DFT results

Crystal; Space group; Method; Remark; Result
LaPt4Pd; P-6m2; HSE12s; -; density of states within about 0.4 eV of the Fermi energy 0.524 states/eV per atom
AlPtW₆; Pm3̄; r2SCAN+rVV10; doubtful: it includes the strain energy of another functional's geometry; E_form -0.06 eV/atom